Simulation summary

formula & symmetry & functional & shear modulus [GPa] & Young's modulus [GPa] \\
\hline
Zn$_3$Ho$_2$Ca & P4/mmm, tetragonal & DFT (r2SCAN) & 34 & 85 \\
Zn$_3$Sr$_4$Ge & Pmm2, orthorhombic & DFT (r2SCAN) & 16 & 41 \\
K2Cr4O13 & Pc & DFT (r2SCAN) & 8 & 21 \\
Al$_8$Fe$_4$Tb & I4/mmm, tetragonal & DFT (r2SCAN) & 89 & 214 \\
triclinic nickel metavanadate & - & DFT (r2SCAN) & 64 & 162 \\
Bi6MgO12 & R-3 & DFT (r2SCAN) & 37 & 100 \\
AgZnInTe3 & I-42d & r²SCAN+rVV10 & 17 & 45 \\
MnCo3Ge2 & Pmma & DFT (r2SCAN) & 63 & 167 \\
SnBaS$_2$ & P2$_1$/c, monoclinic & DFT (r2SCAN) & 15 & 39 \\
Be$_3$Ca$_2$Cs$_2$F$_{12}$ & P2$_1$3, cubic & DFT (r2SCAN) & 19 & 47 \\
CdCa$_2$N$_2$ & I4/mmm, tetragonal & r²SCAN+rVV10 & 48 & 121 \\
ZrAs & Fm-3m & DFT (r2SCAN) & 68 & 173 \\
ScSr$_2$SbO$_6$ & P2$_1$/c, monoclinic & DFT (r2SCAN) & 88 & 224 \\
K2AuP & Cmcm & DFT (r2SCAN) & 11 & 30 \\
TiNbAl2Ge2 & Amm2 & DFT (r2SCAN) & 87 & 214 \\
Cr$_6$ZrSi$_6$ & P6/mmm, hexagonal & DFT (r2SCAN) & 141 & 347 \\
Si2SeS & P21/m & r²SCAN+rVV10 & 28 & 68 \\
Ta4Ga2C & Pbam & DFT (r2SCAN) & 119 & 298 \\
Co-åkermanite (CoCa$_2$Si$_2$O$_7$) & - & r²SCAN+U & 34 & 92 \\
scheelite-type sodium pertechnetate & I4$_1$/a, tetragonal & DFT (r2SCAN) & 16 & 41 \\
lanthanum oxyselenide & P$\bar{3}$m1, trigonal & DFT (r2SCAN) & 50 & 129 \\
GaPt$_{12}$Mn$_3$ & Im$\bar{3}$m, cubic & DFT (r2SCAN) & 78 & 211 \\
ZrSc$_4$N$_4$ & R$\bar{3}$m, rhombohedral & DFT (r2SCAN) & 94 & 236 \\
SnPtTe & Pca2$_1$, orthorhombic & r²SCAN+rVV10 & 62 & 157 \\
α-MnAs & P63/mmc & DFT (r2SCAN) & 44 & 110 \\
VSb$_3$O$_7$ & P$\bar{1}$, triclinic & DFT (PBEsol) & 20 & 48 \\
Sr3Ga4O9 & P-1 & DFT (r2SCAN) & 32 & 84 \\
Ca2Ir2Si & C2/c & r²SCAN+rVV10 & 45 & 119 \\
ZnLi$_2$SiS$_4$ & Pc, monoclinic & DFT (r2SCAN) & 23 & 60 \\
In$_2$Zn$_5$Te$_8$ & C2, monoclinic & r²SCAN+rVV10 & 21 & 54 \\
LiBiSi2O6 & C2/c & DFT (r2SCAN) & 49 & 122 \\
VNbO$_5$ & Pnma, orthorhombic & DFT (r2SCAN) & 43 & 115 \\